{"formula": "atomic Cl adsorbed on clean W(110)", "case": "coverage of 0.88 nm⁻²", "xc": "vdW-DF2", "shortest bond from adsorbate Cl to surface W [Å]": 2.56}